Simulation summary

DFT-r2SCAN run on Heusler Co2MnGe, (111) in-plane biaxial strain of -2% finished: cell volume per atom = 11 A^3/atom
DFT-PBEsol run on ordered Al0.5Ga0.5N [P3m1, trigonal] finished: elastic modulus C33 = 377.4 GPa, elastic modulus C44 = 99.21 GPa, Poisson's ratio (Voigt–Reuss–Hill average) = 0.257, empirical Vickers hardness estimate = 17.11 GPa, polycrystalline longitudinal sound velocity = 8.552 km/s, polycrystalline transverse sound velocity = 4.888 km/s
DFT-HSE06 run on BiInAu2 [P4/mmm, tetragonal], -1.5% [100] uniaxial strain finished: computed band-gap energy = 0.0 eV
DFT-PBEsol run on LiSrTeF [P4/nmm, tetragonal] finished: G_Hill = 25.77 GPa, Young's modulus E in the Hill approximation = 64.34 GPa, elastic modulus C11 = 86.76 GPa, elastic modulus C12 = 18.29 GPa, elastic modulus C13 = 30.02 GPa
rev-vdW-DF2 run on SnZnSCl2 [Cmcm, orthorhombic], -1.6% [001] uniaxial strain finished: strain-induced change in total energy = 0.854 meV per atom, uniaxial stress (tension positive) = -0.753 GPa
DFT-HSE06 run on lead zirconate (PbZrO3) [R-3c, rhombohedral], [1-100], [0001] shear strain component = +4.5% finished: computed band-gap energy = 3.4 eV
DFT-r2SCAN run on Al5Co2Ti [P2/m, monoclinic] finished: mean density of states in a window of roughly ±0.2 eV centred on EF = 0.532 states/eV per atom
DFT-PBEsol run on CoPt2Ni9 [P4/mmm], -1.6% uniaxial strain along [100] finished: mean density of states in a window of roughly ±0.4 eV centred on EF = 1.446 states/eV per atom, near-EF spin polarization = -56.12 %, largest on-site spin moment = 1.783 μB, strain-induced change in total energy = 1.526 meV per atom, uniaxial stress (tension positive) = -2.705 GPa
SevenNet-l3i5+D3(BJ) (machine-learned potential) run on SrLaO2Br [I4mm, tetragonal] finished: lowest optical-branch frequency at the BZ center (negative for an imaginary mode) = 32.65 cm-1
DFT-PBEsol run on Al5Cu2Ni2Ru [P4mm, tetragonal] finished: lowest optical-branch frequency at the BZ center (negative for an imaginary mode) = 86.58 cm-1
PBEsol+DMFT run on Al2CuIr4Mn [P4/mmm, tetragonal], fixed MnIr4CuGa2 cell finished: largest long-lived d-shell local moment in the paramagnetic state = 3.602 μB, maximum instantaneous local moment of a d shell = 3.769 μB
DFT-HSE06 run on PbSiAs2 [I-42d, tetragonal] (remark: doubtful: it includes the strain energy of another functional's geometry) finished: E_form = 0.0 eV per atom
DFT (LDA) run on FeRh [I41/amd, tetragonal] finished: mean density of states in a window of roughly ±0.2 eV centred on EF = 1.563 states/eV per atom, mean magnitude of the group velocity on the Fermi surface = 2.334 10⁵ m/s, near-EF spin polarization = 14.73 %, largest on-site spin moment = 2.727 μB [lab value: FeRh (CsCl type, Pm-3m): ordered moment = 3.2 μB (for Fe, antiferromagnetic phase, neutron diffraction)]
DFT-PBEsol run on Pt3CoFe4 [P4/mmm, tetragonal], fixed Fe4CoNi3 cell finished: mean density of states in a window of roughly ±0.2 eV centred on EF = 1.096 states/eV per atom, near-EF spin polarization = 32.64 %, largest on-site spin moment = 2.359 μB
DFT (LDA) run on RhCrCoSe4 [Cm, monoclinic], parallel magnetic moments finished: computed band-gap energy = 0.0 eV
rSCAN run on La4GeZrO10 [Amm2, orthorhombic] finished: electron effective mass m* = 0.65 mₑ
r²SCAN+D3(BJ) run on C14H16N2O6 [P-1, triclinic], under an applied pressure of 4 GPa finished: length of lattice vector a = 3.795 Å, b lattice parameter = 8.330 Å, c-axis lattice parameter = 8.923 Å, theoretical density = 1.851 g/cm3, mean NN distance = 1.170 Å
DFT-HSE06 run on YTi2Ge4 [Immm], on the lattice of YSc2Ge4 finished: mean density of states in a window of roughly ±0.2 eV centred on EF = 0.510 states/eV per atom
GAM run on Hg5ZnS4Te2 [P3m1] finished: bulk modulus = 36 GPa
DFT-r2SCAN run on SbInF6 [R-3, rhombohedral], (0001)-plane biaxial strain: -2.25%, cell clamped out of plane (remark: doubtful) finished: mh* (harmonic average over directions) = 1.834 mₑ
DD-RSH-CAM run on Be2PN3 [Cmc21] finished: computed minimum direct band gap = 7.521 eV
AM05 run on W2ZrTiC4 [P2/m, monoclinic] finished: mean density of states in a window of roughly ±0.2 eV centred on EF = 0.306 states/eV per atom
MACE-MPA-0 (machine-learned potential) run on TiNiPt2AlGa [Pmm2], Pmm2 order with 50% unlike pairs finished: E_form = -0.7 eV per atom
DFT-r2SCAN run on GaHgGd [P63/mmc, hexagonal], +2% [1-100] uniaxial strain finished: net spin moment = 2.5 μB/atom
r²SCAN+D3(BJ) run on Nb2PdSe6 [C2/m, monoclinic], (100) in-plane biaxial strain of +0.75% finished: longest Nb bond length in the first coordination shell = 2.641 Å, strain perpendicular to the (100) plane = -0.647 %
DFT-r2SCAN run on LN-type zinc metastannate finished: cell volume per atom = 11 A^3/atom
DFT-PBEsol run on Mn3CrHf2 [R-3m, rhombohedral], (10-10)-plane biaxial strain: +2.4%, cell clamped out of plane (remark: doubtful) finished: mean NN distance = 2.599 Å, minimum first-shell distance around Cr = 2.457 Å, longest Cr bond length in the first coordination shell = 2.472 Å
PBE0@PBE run on Ba2TlPCl2 [P-6m2], -2.25% uniaxial strain along [1-100] finished: computed band-gap energy = 2.0 eV
DFT-r2SCAN run on LiAg9 [P4/m, tetragonal] finished: E_form = -0.1 eV per atom
DFT-r2SCAN run on MgSr5Ba3 [Imm2, orthorhombic], (010) in-plane biaxial strain of -0.75% finished: cell volume per atom = 53 A^3/atom
MACE-MPA-0 (machine-learned potential) run on Ru7Fe [Fm-3m, cubic] finished: cell volume per atom = 14 A^3/atom
DFT-HSE06 run on W6Nb7O30 [P3, trigonal] finished: cell volume per atom = 13 A^3/atom